Task: estimate the r2SCAN on HSE06 geometries result for Hf on Al's site next to S on N's site in wurtzite AlN in P63mc (charge 0, spin 1, about C3v symmetry, nucleus: Al with 4 N at 1.84 to 1.91 Å, 3.2 Å from the atom with the most spin, mean of 6 alike) (remark: the sign means little, as η is near 1).
Answer: ²⁷Al nuclear quadrupole coupling constant (NQCC) -3.33 MHz

Task: estimate the r2SCAN on HSE06 geometries result for the V(Al)–Hf(Al) complex in α-Al2O3 (charge +1, spin 3/2, about C1 symmetry, nucleus: Al with 6 O at 1.83 to 1.96 Å, 3.71 Å from the atom with the most spin) (remark: the ground state is unsure).
Answer: ²⁷Al nuclear quadrupole coupling constant (NQCC) -2.69 MHz and Voronoi spin population of the atom -0.010 electrons